B6HfO18Sr7 (R-3), Nb_Hf, in the growth that favours it most by r2SCAN with HSE06 band edges => formation energy with the Fermi level at midgap 0.05 eV
AlF6Ga (R-3), vanadium replacing gallium, in the growth that favours it most by r2SCAN with HSE06 band edges => formation energy with the Fermi level at midgap 0.07 eV
O11P2W2 (Pnma), Sb_W, site 4c at 0.2 0.25 0.6, in the growth that favours it most by r2SCAN with HSE06 band edges => formation energy with the Fermi level at midgap 2.20 eV
tellurium (R-3), Sb_Te, in the growth that favours it most by r2SCAN+rVV10 with HSE06 band edges (remark: further charges may be stable) => formation energy with the Fermi level at midgap 0.32 eV
Mg2V2O7 (P-1), Mo on V's site, site 2i at 0.46 0.15 0.36, in the growth that favours it most by r2SCAN with HSE06 band edges (remark: further charges may be stable) => formation energy with the Fermi level at midgap -0.55 eV
Ba4O10PtTi2 (Cmce), K_Ba, site 8f at 0 0.23 0.1, in the growth that favours it most by r2SCAN with HSE06 band edges (remark: further charges may be stable) => formation energy with the Fermi level at midgap -0.32 eV
Bi2O7Sr2 (Imma), W_Bi, site 4d at 0.25 0.25 0.75, in equilibrium with the phases into which the crystal would decompose by r2SCAN with HSE06 band edges (remark: further charges may be stable) => formation energy with the Fermi level at midgap -0.45 eV
LuGG (Ia-3d), Mn_Ga, site 24d at 0.38 0 0.25, in the growth that favours it most by r2SCAN with HSE06 band edges => formation energy with the Fermi level at midgap 1.03 eV
Hf3TiO8 (I-42m), Ti on Hf's site, site 4d at 0 0.5 0.25, in the growth that favours it most by r2SCAN with HSE06 band edges (remark: further charges may be stable) => formation energy with the Fermi level at midgap 0.09 eV
chromatite (calcium chromate(VI)), V_O, in the growth that favours it most by r2SCAN with HSE06 band edges (remark: further charges may be stable) => formation energy with the Fermi level at midgap 1.31 eV
AlGa7O12 (P-1), Ga_i, in the growth that favours it most by r2SCAN with HSE06 band edges => formation energy with the Fermi level at midgap 0.85 eV
Hf3N2O3 (Cm), Nb_Hf, site 2a at 0.05 0 0.68, in the growth that favours it most by r2SCAN with HSE06 band edges => formation energy with the Fermi level at midgap 0.81 eV